DFT results

InAl2N3 [Cmc21]; PBEsol; bulk modulus 179 GPa
CsAcSe2 [P63/mmc]; PBEsol; bulk modulus 32 GPa
tetragonal Pd2 Y3 Zn1 [#123]; PBEsol; bulk modulus 87 GPa
TiCr5Se6 [P-31m]; MACE-MPA-0 (machine-learned potential); bulk modulus 58 GPa
Hf3SnSe8 [P2]; MACE-MPA-0 (machine-learned potential); bulk modulus 44 GPa
hexagonal C2 Nb1 Si1 Ti2 [#186]; PBEsol; bulk modulus 214 GPa
Ti2Sn3C5 [R3m]; PET-OMAD-S (machine-learned potential); bulk modulus 141 GPa
Ti2WCu [P4/mmm]; PET-OMAD-S (machine-learned potential); bulk modulus 149 GPa